Computed values

## Bi7Sb3 [R3m], 121Sb nuclear gamma resonance (NGR) spectrum
r2SCAN+rVV10 results
average isomer shift relative to InSb: -2.53 mm/s

## VSi2O6 [C2/c]
r2SCAN+U results
depth of the opposite-spin VBM below the overall VBM: 1.57 eV
opposite-spin conduction band edge above the CBM: 0.82 eV

## Ca2CrAsO6 [P2_1/m]
r2SCAN+U results
density of states effective mass for electrons: 1.1 m_e
conduction band effective density of states Nc at 300 K: 3e+19 cm⁻³
energy of the next same-spin conduction band above the lowest conduction band: 0.72 eV
hole effective mass mp*: 5.1 m_e
m*_DOS,h: 4.9 m_e
Nv at 300 K: 2.8e+20 cm⁻³

## Ca6InGa [I4/mmm]
r²SCAN results
incompressibility: 25 GPa